Computed values

| Crystal | System | Functional | Remark | Result |
|---|---|---|---|---|
| bare TiN(100) | one impact of a neutral 5 eV H atom, incident along the normal, aimed at a point 0.1 Å from the highest Ti atom, on a line that passes 0.10 Å from Ti 0.2 Å below the top and 0.10 Å from N 2.2 Å below the top, slab at 0 K | r2SCAN molecular dynamics | the error in the total energy is over a tenth of the energy lost; one trajectory, not a mean; leaves out the loss to the electrons, which may be larger | final Ek(remaining atoms) at t = 75 fs 0.14 eV; final potential energy gain after 75 fs 0.13 eV; energy lost to the surrounding solid (modeled as damping) by the end of the simulation at 75 fs 0.00 eV |
| hydroxylated monoclinic HfO2(001), with 7.6 bridging OH per nm², after adding 7.6 HF per nm² | one impact of a neutral 50 eV Ar atom, incident along the normal, aimed at a point 0.1 Å from the highest Hf atom, on a line that passes 0.70 Å from F at the top and 1.99 Å from H at the top, slab at 0 K | r2SCAN molecular dynamics | the total energy wasn't well conserved; an atom too slow to escape was removed all the same; one trajectory, not a mean | final Ek(remaining atoms) at t = 386 fs 10.05 eV; final potential energy gain after 386 fs 17.36 eV; energy lost to the surrounding solid (modeled as damping) by the end of the simulation at 386 fs 11.67 eV |
| a-SiO2 surface with 4.1 Si-CH3 moieties per nm² | one impact of a neutral 15 eV Ar atom, incident along the normal, on a line that passes 0.98 Å from H 1.2 Å above the top and 1.54 Å from H 1.4 Å above the top, slab at 0 K | r2SCAN molecular dynamics | the total energy wasn't well conserved; one trajectory, not a mean; a learned potential made the glass | final Ek(remaining atoms) at t = 542 fs 3.95 eV; final potential energy gain after 542 fs 3.27 eV; energy lost to the surrounding solid (modeled as damping) by the end of the simulation at 542 fs 9.27 eV |